First-principles data

| crystal | space group | system | theory | DOS within ~0.2 eV of E_F [states/eV per atom] | average v_F [10⁵ m/s] | spin polarization near E_F [%] | maximum local spin moment [μB] |
|---|---|---|---|---|---|---|---|
| RhCo | P-6m2 | biaxially strained by +3% in the (0001) plane | MS2 | 0.907 | 3.843 | -37.40 | 2.096 |